Simulation summary

r2SCAN gives InAl4N2P3(11-20) (R3m, #160) (slab thickness = 5.5 Å) an EA of 4.36 eV.